First-principles data

Task: estimate the MS1 result for Hg4STe3 [P3m1].
Answer: ΔHf -0.18 eV per atom

Q: What does r2SCAN give for In3PO7 [R3m]?
A: The ΔHf is -2.00 eV per atom.

Q: What does rMS-RPBEl give for Nb2Pt [I4/mcm] (remark: doubtful: it includes the strain energy of another functional's geometry)?
A: The ΔHf is -0.47 eV per atom.

Q: What does PBEsol give for ReAlSn [P4/nmm]?
A: The ΔHf is 0.00 eV per atom.

Task: estimate the r²SCAN+rVV10 result for CoNi2Ag [R-3m] (remark: doubtful: it includes the strain energy of another functional's geometry).
Answer: ΔHf 0.22 eV per atom

Task: estimate the MS-B86bl result for MgPt4AgSb [P4/mmm].
Answer: ΔHf -0.43 eV per atom

Task: estimate the PET-MAD-S 1.6 (machine-learned potential) result for KTlSi [P-6m2].
Answer: ΔHf 0.04 eV per atom

Task: estimate the PET-OMat-S (machine-learned potential) result for KRhSe2 [R3m].
Answer: ΔHf -0.71 eV per atom